Calculated properties

r²SCAN+U run on ZnCr2VO6 (P1) finished: calculated band gap Eg = 0.95 eV
DFT (r2SCAN) run on NiPdGa (Cm) finished: Ni–Ga nearest-neighbor distance = 2.48 Å, Pd–Ga nearest-neighbor distance = 2.48 Å, nearest-neighbour Ni–Ni distance = 2.50 Å
r²SCAN+rVV10 run on α-Ti(HAsO4)2·H2O finished: in-plane effective electron mass m*e,∥ = 2.5 mₑ, DOS effective mass md* of the conduction band = 7.4 mₑ, effective conduction band density of states (300 K) = 5.1e+20 cm⁻³, gap to the next-higher conduction band = 0.00 eV, hole effective mass mh* = 17 mₑ, in-plane hole mass = 13 mₑ
DFT (r2SCAN) run on CuSn2V (No. 129) finished: crystallographic density Dx = 7.84 g cm⁻³
DFT (r2SCAN) run on GaMoPd6 (No. 123) finished: electronic density of states at the Fermi level N(EF) = 0.42 per eV per atom
DFT (r2SCAN) run on Y2Pd3PtIn2 (P3m1) finished: wavelength of the dip in R(λ) = 390 nm, reflectance at the dip = 37 %
r²SCAN+rVV10 run on BaNiTe3Y (No. 12) finished: mean atoms-in-molecules (AIM) charge on Ba = 1.40 e, mean atoms-in-molecules (AIM) charge on Y = 1.83 e, mean atoms-in-molecules (AIM) charge on Ni = 0.14 e, mean atoms-in-molecules (AIM) charge on Te = -1.12 e
DFT (r2SCAN) run on Ca2O8SrV2 (No. 166) finished: energy separation between the two highest valence bands = 0.04 eV